Computed values

| compound | case | functional | remark | log10 of the rate constant of the reaction from the adsorbed state in s⁻¹ (250 °C) |
|---|---|---|---|---|
| a-Al2O3 slab with 7.2 surface OH per nm² | reaction Zr(NMe2)4 → Zr(NMe2)3* + NMe2* (Zr(NMe2)4 = tetrakis(dimethylamido)zirconium), 1.11 nm² cell, gas at 10 Pa | transition-state theory on rev-vdW-DF2//r2SCAN+rVV10 | this method missed its lab check on sticking probabilities; crowded by its periodic images; includes a surface proton's move; one patch of a glass that a learned potential made; other bonds change too; the saddle may be that of another motion; the slab has a lower form; with estimated vibrations | 2.5 |